{"compound": "Y₈GeSe₄S₃", "space_group": "R3̄m", "method": "r2SCAN", "Fermi-level density of states [per eV per atom]": 0.40}